Sr₂Pd₁₂Ga₇ (P-6, No. 174) by r2SCAN -> unscreened plasma frequency 2.72 eV, root-mean-square Fermi velocity 3.85 ×10⁵ m/s, bulk resistivity × electron mean free path 27.2 ×10⁻¹⁶ Ω m², minimum plasma energy ħω_p 2.57 eV, largest principal plasma frequency 2.99 eV, resistivity–mean free path product along the best axis 23.6 ×10⁻¹⁶ Ω m²
copper pyrovanadate (C2/c, No. 15) by r2SCAN -> average spin moment per Cu atom including induced moments 0.80 μB
V7Mo3Cr2 (I4/mmm) by r2SCAN -> Js 0.005 T, spin polarisation P(EF) 5 %
CeMn2Ge4O12 (P4/nbm) by r²SCAN+U -> in-plane (ab) hole effective mass 12 m_e, hole mass parallel to the c-axis 25 m_e
C₂₆H₃₆N₂O₁₀Zn (C2, No. 5) by HSE06 -> theoretical band gap 5.0 eV
C₆H₁₂Cl₂GeSe₂ (Cmc2₁, No. 36) by r²SCAN + SOC -> valence-band spin splitting 6 meV, conduction-electron spin splitting 22 meV, conduction band spin splitting parameter αc 0.13 eV Å
Tl3PaPu2Se6 (C2/m) by r²SCAN+rVV10 -> occupation n_6s per Tl atom 1.9, band center ε_6s − EF of occupied Tl states -5.85 eV, occupation n_6p per Tl atom 0.9, occupation n_6d per Pa atom 2.4, occupation n_5f per Pa atom 1.8, band center ε_5f − EF of occupied Pa states -1.30 eV
Nb₂FeCo₃ (P6₃/mmc, No. 194) by r2SCAN -> ⟨V_Bader⟩(Nb) 14.4 Å3, ⟨V_Bader⟩(Fe) 11.9 Å3, ⟨V_Bader⟩(Co) 12.7 Å3
Sr₂Ni₃PdGe₄ (P-4m2, No. 115) by r2SCAN -> occupation n_3d per Ni atom 8.9, band center ε_3d − EF of occupied Ni states -1.86 eV, occupation n_4d per Pd atom 9.3, band center ε_4d − EF of occupied Pd states -3.72 eV, occupation n_4s per Ge atom 1.6, band center ε_4s − EF of occupied Ge states -8.72 eV
La₂Fe₂Al₂C (C2/m, No. 12) by r2SCAN -> shortest Fe–C bond length 1.81 Å, shortest Fe–Al bond length 2.47 Å, shortest La–C bond length 2.78 Å
LaCuAlGe2 (I-4m2) by r2SCAN -> La-5d N(EF) per eV per La atom 0.58, La-4f N(EF) per eV per La atom 0.14, Cu-3d N(EF) per eV per Cu atom 0.16, Al-3p N(EF) per eV per Al atom 0.13, Ge-4s N(EF) per eV per Ge atom 0.056, Ge-4p N(EF) per eV per Ge atom 0.35
HfHTeCl (R3m, No. 160) by r²SCAN+rVV10 -> ΔE(VB1–VB2) 0.04 eV
La₂AlSb₄ (P-4m2, No. 115) by r²SCAN+rVV10 -> Al quadrupolar coupling constant CQ (absolute value) 0.687 MHz, highest-frequency Al NQR line 0.206 MHz
In₂USnCl₈ (P-1, No. 2) by r²SCAN+rVV10 -> hole effective mass at 23° from the b axis 9.4 m_e, hole band mass in a direction inclined at 8° to [001] 20 m_e, hole effective mass at 9° from the normal to the bc plane 37 m_e
Ba₂BiPdO₆ (C2/m, No. 12) by r2SCAN -> largest spin magnetic moment in an atom-centered sphere 0.41 μB
HfTi₇N₈ (Fm-3m, No. 225) by r2SCAN -> ⟨V_Bader⟩(Hf) 10.1 Å3, ⟨V_Bader⟩(Ti) 7.8 Å3, ⟨V_Bader⟩(N) 11.4 Å3
YScMn2Si2C (Cm) by r2SCAN -> band center ε_3p − EF of occupied Si states -3.35 eV, occupation n_2p per C atom 3.4, band center ε_2p − EF of occupied C states -3.53 eV
C₁₄H₁₆MnN₂O₆ (P2₁/c, No. 14) by r²SCAN+rVV10 -> ⟨V_Bader⟩(N) 13.1 Å3, ⟨V_Bader⟩(H) 5.2 Å3, ⟨V_Bader⟩(Mn) 10.0 Å3, ⟨V_Bader⟩(C) 8.8 Å3, ⟨V_Bader⟩(O) 16.3 Å3
Ca₂CuGe₃ (P6/mmm, No. 191) by r2SCAN -> unscreened plasma frequency 2.89 eV, root-mean-square Fermi velocity 5.20 ×10⁵ m/s, bulk resistivity × electron mean free path 32.2 ×10⁻¹⁶ Ω m², minimum plasma energy ħω_p 2.48 eV, largest principal plasma frequency 3.56 eV, resistivity–mean free path product along the best axis 22.9 ×10⁻¹⁶ Ω m²
Nb6VSn (Pm-3) by r2SCAN -> occupation n_5p per Sn atom 2.9, band center ε_5p − EF of occupied Sn states -3.32 eV
Pd₄CuAl₅ (P4/mmm, No. 123) by r2SCAN -> EFG Vzz (Cu) -1.99 ×10²¹ V/m², EFG asymmetry (Cu) 0.00, Cu quadrupolar coupling constant CQ (absolute value) 10.6 MHz, highest-frequency Cu NQR line 5.29 MHz
FeCo2NiN (P4/mmm) by r2SCAN (remark: metallic, and in good metals electrons carry most of the heat) -> bulk modulus divided by modulus of rigidity 2.03, longitudinal sound velocity vL 6.70 km s⁻¹, shear sound velocity 3.65 km s⁻¹, mean sound speed 4.07 km s⁻¹, Debye temperature TD 557 K, amorphous limit of the lattice thermal conductivity 1.6 W m⁻¹ K⁻¹
Cs₃K₃SrI₈ (R-3m, No. 166) by r²SCAN+rVV10 -> K quadrupolar coupling constant CQ (absolute value) 0.650 MHz, highest-frequency K NQR line 0.331 MHz, EFG Vzz (Sr) 0.55 ×10²¹ V/m², EFG asymmetry (Sr) 0.00, Sr quadrupolar coupling constant CQ (absolute value) 4.09 MHz, highest-frequency Sr NQR line 0.681 MHz
RbTlAl2Br8 (R-3) by r²SCAN+rVV10 -> EFG Vzz (Al) -0.30 ×10²¹ V/m², EFG asymmetry (Al) 0.00, Al quadrupolar coupling constant CQ (absolute value) 1.05 MHz, highest-frequency Al NQR line 0.315 MHz
LiGd(CN2)2 (P21/m) by r2SCAN -> ⟨V_Bader⟩(Li) 3.1 Å3, ⟨V_Bader⟩(Gd) 14.9 Å3, ⟨V_Bader⟩(C) 6.1 Å3, ⟨V_Bader⟩(N) 15.8 Å3
KCdAsO₄ (R-3, No. 148) by r2SCAN -> occupation n_4p per As atom 1.2, barycentre of the filled part of the As 4p band referenced to the valence band edge Ev -4.01 eV, occupation n_2p per O atom 5.1, barycentre of the filled part of the O 2p band referenced to the valence band edge Ev -1.90 eV
Ca₄PdGa₃ (Pmm2, No. 25) by r2SCAN -> worst-axis ρ0λ 57.9 ×10⁻¹⁶ Ω m²
K₃Ce₂YO₆ (C2/m, No. 12) by r²SCAN+U -> average K Bader charge 0.81 e, average Ce Bader charge 2.02 e, average Y Bader charge 2.17 e, average O Bader charge -1.44 e
CdS₆I₂ (C2/m, No. 12) by r²SCAN+rVV10 -> electron effective mass 0.64 m_e
WCoRuIr (Pmmm, No. 47), 99Ru nuclear gamma resonance (NGR) spectrum by r2SCAN -> Ru isomer shift δ (vs. Ru metal) -0.02 mm/s, quadrupolar coupling constant at the Ru nucleus 0.30 mm/s, EFG Vzz (Ru) 3.82 ×10²¹ V/m², EFG asymmetry (Ru) 0.06
Ca₂LaPaSe₆ (R3, No. 146) by r²SCAN + SOC -> valence-band spin splitting 49 meV, valence-band spin-splitting strength αv 0.41 eV Å, conduction-electron spin splitting 31 meV, conduction band spin splitting parameter αc 0.13 eV Å
Ac₂Sc₂Ge₂C (I4/mmm, No. 139) by r2SCAN -> shortest Sc–C bond length 2.27 Å, shortest Ac–C bond length 2.72 Å, shortest Sc–Ge bond length 3.02 Å